At the r²SCAN level, Ga4ZnCu (I4/mcm) shows a mean Bader basin volume (Cu) of 13.7 Å³, a mean Bader basin volume (Zn) of 14.4 Å³ and a mean Bader basin volume (Ga) of 16.9 Å³.
According to r²SCAN, In9Ga2Sn (P4/mmm) has a mean Bader basin volume (In) of 25.2 Å³, a mean Bader basin volume (Ga) of 22.7 Å³ and a mean Bader basin volume (Sn) of 28.6 Å³.
According to r2SCAN+rVV10, La6Ge2AsTe3 (C2/m) has a mean Bader basin volume (La) of 24.1 Å³, a mean Bader basin volume (Ge) of 37.6 Å³, a mean Bader basin volume (As) of 36.6 Å³ and a mean Bader basin volume (Te) of 43.1 Å³.
At the r²SCAN level, GaMgTlF6 (Imma) shows a mean Bader basin volume (Tl) of 33.6 Å³, a mean Bader basin volume (Mg) of 4.4 Å³, a mean Bader basin volume (Ga) of 6.3 Å³ and a mean Bader basin volume (F) of 14.5 Å³.